Simulation summary

isolated slab with 6 metal-atom layers built from bulk P21/c HfO$_2$ in the (001) orientation, 2×1 cell, bare, doped with 2 Nd for Hf and 1 O vacancy per 53 Å² cell, dopants in the second cation layer
functional: one-shot HSE06 on r2SCAN+rVV10 orbitals and geometries
remark: the same calculation in r2SCAN+rVV10 missed its lab check; the doped film is only metastable with the dopants in the middle
segregation energy relative to the film midplane, with E$_{seg}$ < 0 meaning segregation is favourable: -0.253 eV per Nd

isolated slab with 6 metal-atom layers built from bulk P42/nmc Hf$_{0.5}$Zr$_{0.5}$O$_2$ in the (101) orientation, indexed on a 3.6 × 3.6 × 5.2 Å cell, Hf and Zr in alternate planes, bare, doped with 2 Nd for Hf and 1 O vacancy per 45 Å² cell, dopants in the outermost cation layer
functional: one-shot HSE06 on r2SCAN+rVV10 orbitals and geometries
remark: the same calculation in r2SCAN+rVV10 missed its lab check; the doped film is only metastable; includes the doped film's leaving its phase with the dopants in the middle
segregation energy relative to the film midplane, with E$_{seg}$ < 0 meaning segregation is favourable: -0.432 eV per Nd